{"compound": "low-k organosilicate glass (SiCOH) with a 1:1 CH3:Si ratio (Si22C22O33H66 supercell)", "system": "one N2 molecule, lowest-energy solute site in one amorphous cell, centred 2.39 Å from the nearest atom of the solute-free host, minimum solute–host separation r(N–H) = 2.76 Å", "method": "r2SCAN+rVV10", "remark": "not checked against measurements; the glass is a bond-switching model", "E_sol (vs. free gas, < 0 if bound) [eV]": -0.22, "solution-energy zero-point correction ΔE_ZPE [eV]": 0.03}
{"compound": "rock-salt MgO with 4 Be for Mg in 16 formula units", "system": "one quasi-random cell, (111) film at +1% biaxial strain, space group P1", "method": "DD-PBE0 on r2SCAN+rVV10 geometries", "remark": "not checked against measurements; for one orientation of the dopants", "calculated band gap [eV]": 7.77}
{"compound": "a single Cu adatom on two layers of pseudomorphic Ti on Ta(110)", "method": "transition-state theory on r2SCAN+rVV10 with PBEsol's prefactor", "remark": "not checked against measurements; the added element's arrangement is assumed", "single-path hopping rate in the most favourable direction at 25 °C [s⁻¹]": 9.9e+09, "single-path hopping rate in the most favourable direction at 100 °C [s⁻¹]": 2.8e+10}
{"compound": "GaSb", "space_group": "F-43m", "system": "slip by 1/2[1-10] on (111), in the shuffle set, with 2×10²⁰ free electrons per cm³", "method": "HSE06 on r2SCAN geometries", "remark": "not checked against measurements; the cell has little or no gap", "γ_usf, relaxed parallel as well as perpendicular to the slip plane [mJ/m²]": 956}
{"compound": "substitutional N at the O site in a-InGaZnO with In:Ga:Zn = 1:2:1", "system": "O site, pre-defect bonds 1.82/1.87 Å to Ga and 2.08 Å to In, E_F = E_C, vs. ½N2 and ½O2", "method": "DFT-r2SCAN", "remark": "a learned potential made the glass; not checked against measurements, and a related check on crystals missed; a single hole may be bound too weakly; one site in one model", "ΔE_f (charge 0) [eV]": 4.53}
{"compound": "electron-impact fragmentation of CF3Cl gas into the cation CF3⁺ and the atomic anion Cl⁻", "method": "CCSD(T)//ωB97X-D3(BJ)", "remark": "not checked against measurements", "thermodynamic threshold (T = 0 K) [eV]": 9.19}
{"compound": "5-atom Bi cluster on the bare m-HfO2(-111) surface", "system": "no chemical reaction with the support", "method": "DFT-PBEsol", "remark": "the same calculation in r2SCAN+rVV10 missed its lab check", "energy of the heaped or upright form less the flat-lying form [eV]": -0.65}
{"compound": "β-Ga2O3", "space_group": "C2/m, no. 12", "system": "point defect Hg_{Ga}, gallium site having 6 oxygen neighbours, mean distance 2.00 Å, excess of spin-up over spin-down worth 2 μB at charge +1 and 1 μB at charge 0", "method": "HISS", "remark": "the host also self-traps holes; such values missed their lab check", "photon energy of vertical emission on hole capture at charge 0, if radiative [eV]": 0.63, "vertical optical ionization energy, hole to the valence band, initial charge state +1 [eV]": 2.49}
{"compound": "reaction Al(CH3CH(CH2)CH3)3(g) + Co(Me-amd)2(g) → CoAl(s) + CH3CH(CH3)CH3(g) + 2 CH3C(CH2)CH3(g) + 1/4 CH3CCH(g) + 13/4 CH3CN(g) + 3/4 HCN(g) + 15/4 H2(g)", "system": "Me-amd: N,N'-dimethylacetamidinate", "method": "RPBE//rev-vdW-DF2", "remark": "this method missed its lab check, putting depositions too far uphill", "reaction energy without zero-point or thermal corrections [eV]": 1.69, "ΔG_rxn (200 °C, each gas at 1 bar) [eV]": -5.46, "ΔG_rxn (300 °C, each gas at 1 bar) [eV]": -6.71, "ΔG_rxn (400 °C, each gas at 1 bar) [eV]": -7.95}
{"compound": "one N2 molecule on free-standing graphene with a six-atom hole (one ring) whose 6 rim atoms are replaced by N", "method": "RPBE-D3(0) on r2SCAN+rVV10 geometries", "remark": "r2SCAN+rVV10 missed its lab check on the few such cases measured; partly strain, at r2SCAN+rVV10's lattice constant", "ΔE_TS for permeation (vs. free gas) [eV]": 0.50, "barrier to pass through the sheet from its deepest physisorption well [eV]": 0.66}
{"compound": "Sc(cyclo[CCHCHCHCH])(Me-amd)Cp adsorbed on Al/Sc-terminated Al3Sc(111)", "system": "Me-amd: N,N'-dimethylacetamidinate", "method": "RPBE//rev-vdW-DF2", "remark": "the same calculation in rev-vdW-DF2 missed its lab check", "reaction energy to form it from solid scandium and gaseous CH4, NH3 and H2 [eV]": 15.39}
{"compound": "Ti(NH3)Cl2* → Ti(NH3)Cl* + Cl* on N/Ti-terminated TiN(100)", "method": "optB88-vdW//rev-vdW-DF2", "remark": "this method puts whole depositions too far uphill", "reaction energy for separately adsorbed reactants and products [eV]": 1.15}
{"compound": "bare Cu(111)", "system": "C atom (in C2H6N; bonded to 3 H and N; one of 2 alike) of the adsorbed product of the step SiMe3* → SiMe2* + Me* (earlier: SiMe3(NMe2) dissociates at its bond to NMe2), coverage 1.14 per nm²", "method": "PBEsol ΔSCF on r2SCAN+rVV10 geometries", "remark": "its lab check passed, but had no case like this; the product may have lower forms", "C 1s binding energy (referenced to the Fermi level, calibrated to one measured line) [eV]": 285.03}
{"compound": "aqueous cleavage of the Sn-O bond of Sn(CH3)(OH)2-OSn(OH)2CH3 (a cluster model of a tin-oxo resist) by HF with H3O⁺", "system": "3 additional explicit water molecules, 1 M preassociated etchant, incoming ligand binds to the metal first", "method": "ωB97M-V/C-PCM//B3LYP-D4", "remark": "this method missed its lab check; the change with temperature is unreliable; the metal has fewer neighbors than in many solids, so may react far more easily than its film; the metal may hold too few waters; ωB97M-V's barriers on metals are below measured ones; forms with a further bridge, which can be much lower, were left out", "per-bond log10 TST rate (rate in s⁻¹) for 1 M preassociated etchant at T = 80 °C": 5.0}
{"compound": "gaseous Hacac", "system": "Hacac: acetylacetone (enol), acac: acetylacetonate", "method": "ωB97X-D3(BJ)", "dipole moment μ [D]": 3.23}
{"compound": "1,3-cyclohexadiene adsorbed on hydroxylated α-Al2O3(0001), with 15.3 bridging OH per nm²", "system": "coverage 0.73 per nm², intact", "method": "r2SCAN+rVV10", "surface deformation energy [eV]": 0.04, "E_def(adsorbate) [eV]": 0.01, "adsorbate-slab interaction energy, excluding deformation energies [eV]": -0.65, "E_ads,nl (nonlocal dispersion part of the adsorption energy) [eV]": -0.34}
{"compound": "diamond cubic Si", "space_group": "Fd-3m, no. 227", "system": "point defect Ir_{i}, total spin moment of 0 μB in the +1 charge state and 1 μB in the 0 charge state", "method": "DFT-HSE06", "remark": "the spin is unsure", "(+1/0) charge transition level above the VBM [eV]": 0.31, "(+1/0) charge transition level below the CBM [eV]": 0.83, "experiment": "Si (Fd-3m): defect level below the conduction band = 0.16 eV (for Ir, donor, interstitial, tentative assignment)"}
{"compound": "gaseous Ti(C5Me5)I3", "method": "PBE0-D3(BJ)", "electric dipole moment [D]": 6.03, "HOMO eigenvalue [eV]": -6.78, "calculated HOMO-LUMO energy gap [eV]": 3.99, "E_ZPE [kJ/mol]": 593.8, "S⦵(298 K) [J/(mol K)]": 607, "calculated harmonic wavenumber of the strongest IR absorption band [cm-1]": 3046}
{"compound": "OH-terminated amorphous InGaZnO4 (6.9 OH/nm²)", "system": "reaction O-H* + O-Sn(NMe2)3* → (O)2Sn(NMe2)2* + HNMe2 (later ligand exchange; following O-H* + Sn(NMe2)4 → O-Sn(NMe2)3* + HNMe2; the grafted Sn is bonded to two O of the surface), lateral cell area of 1.16 nm²", "method": "r2SCAN+rVV10", "remark": "not checked against measurements; one patch of a glass that a learned potential made", "reaction energy to separated products at the most favorable site found [eV]": 1.57}
{"compound": "e + GeH3Br → Br + GeH3+ + 2e (dissociative ionization, gas phase)", "method": "B2GP-PLYP-D3(BJ)//ωB97X-D3(BJ)", "remark": "not checked against measurements", "thermodynamic threshold (T = 0 K) [eV]": 11.40}
{"compound": "H12Si108 model of a-Si:H with 10% H", "system": "reaction Si-H + H2 → Si-H + H2 of one molecule with one Si-H bond, at one 1.49 Å bond picked for a low transition state, with the attacked Si bonded to 2 H and 2 Si, and the leaving H to 1 Si", "method": "r2SCAN+rVV10", "remark": "a learned potential made the glass; the highest of 2 saddles; a higher saddle may lie on the way", "calculated band gap E_g at Γ for the transition structure [eV]": 0.81}
{"compound": "gaseous Ca(O2CH)2", "system": "name: bis(formato)calcium", "method": "ωB97M-V//ωB97X-D3(BJ)", "O 2p contribution to the hole orbital after ionisation without geometry relaxation [%]": 83, "H 1s contribution to the hole orbital after ionisation without geometry relaxation [%]": 12, "root-mean-square (RMS) radius of the orbital from which the electron is removed in vertical ionization [Å]": 2.6}
{"compound": "aniline adsorbed on hydroxylated anatase TiO2(001), with 4.7 terminal OH per nm²", "system": "adsorbed without dissociation, 0.78/nm²", "method": "r2SCAN+rVV10", "remark": "the real surface's reconstruction is left out", "surface deformation energy [eV]": 0.47, "E_def(adsorbate) [eV]": 0.05, "adsorbate-slab interaction energy, excluding deformation energies [eV]": -1.59, "E_ads,nl (nonlocal dispersion part of the adsorption energy) [eV]": -0.43}
{"compound": "MoBr4 adsorbed on Zn-precovered Mo(110) with 14.3 Zn atoms per nm²", "system": "lateral cell area: 1.12 nm²", "method": "RPBE//rev-vdW-DF2", "remark": "the same calculation in rev-vdW-DF2 missed its lab check on clean surfaces; an adsorbed state may be short-lived; it may split as it lands", "ΔΔE_ads vs. clean surface (positive = weaker binding) [eV]": 3.31}